DFT results

[r²SCAN] Li12C2O5 [Pmmm]: ρ_calc = 1.86 g cm⁻³, E_hull (compound itself excluded from the hull) = 93 meV per atom, E_coh = 4.04 eV atom⁻¹
[r²SCAN] MnLu2S4 [Fd-3m]: ρ_calc = 5.47 g cm⁻³, E_hull (compound itself excluded from the hull) = -5 meV per atom, E_coh = 5.37 eV atom⁻¹; vs expt.: density 5.44 g/cm³ (spinel)
[r²SCAN] HfRbFrF6 [P3m1]: ρ_calc = 5.79 g cm⁻³, E_hull (compound itself excluded from the hull) = 13 meV per atom
[r²SCAN] silver indium telluride (AgInTe2) [I4_1/amd]: ρ_calc = 7.26 g cm⁻³, E_hull (compound itself excluded from the hull) = 124 meV per atom, E_coh = 2.70 eV atom⁻¹, N(EF) = 0.37 per eV per atom; vs expt.: AgInTe2 (I-42d): cohesive energy 2.68 eV per atom (mass spectrometry); AgInTe2 (chalcopyrite, I-42d): density 6.12 g/cm³ (X-ray)
[r2SCAN+U] Na3TiCl6 [P21/c]: ρ_calc = 2.38 g cm⁻³, E_hull (compound itself excluded from the hull) = 2 meV per atom
[r²SCAN] Os2GdSi2 [I4/mmm]: ρ_calc = 11.70 g cm⁻³, E_coh = 6.68 eV atom⁻¹, N(EF) = 0.54 per eV per atom
[r²SCAN] Rh2ThSi [Cmcm]: ρ_calc = 10.42 g cm⁻³, E_coh = 6.50 eV atom⁻¹, N(EF) = 0.457 per eV per atom
[r²SCAN] AuLaGe [P-6m2]: ρ_calc = 9.37 g cm⁻³, E_coh = 4.69 eV atom⁻¹, N(EF) = 0.613 per eV per atom
[r2SCAN+U] Fe2PbSi2O8 [P-3]: ρ_calc = 4.36 g cm⁻³, E_hull (compound itself excluded from the hull) = 54 meV per atom
[r2SCAN+rVV10] CdSi4P4Cl2 [P6_3mc]: ρ_calc = 2.95 g cm⁻³, E_hull (compound itself excluded from the hull) = 25 meV per atom, E_coh = 3.89 eV atom⁻¹
[GGA-PBE] Ba2HoAuO6 [Fm-3m]: ρ_calc = 8.11 g cm⁻³, E_hull (compound itself excluded from the hull) = 11 meV per atom
[r2SCAN+rVV10] HgMgCs2F6 [P4/mmm]: ρ_calc = 6.08 g cm⁻³, E_hull (compound itself excluded from the hull) = 20 meV per atom, E_coh = 3.82 eV atom⁻¹
[r2SCAN+U] AgVF7 [P21]: ρ_calc = 3.56 g cm⁻³, E_hull (compound itself excluded from the hull) = 9 meV per atom
[r²SCAN] Sr2HgF6 [P-62m]: ρ_calc = 6.51 g cm⁻³, E_hull (compound itself excluded from the hull) = 35 meV per atom, E_coh = 4.37 eV atom⁻¹
[r²SCAN] LiKSe [P4/nmm]: ρ_calc = 2.84 g cm⁻³, E_hull (compound itself excluded from the hull) = -48 meV per atom, E_coh = 3.07 eV atom⁻¹
[rev-vdW-DF2] Ti3Cl2 [P-3m1]: ρ_calc = 3.91 g cm⁻³, N(EF) = 0.601 per eV per atom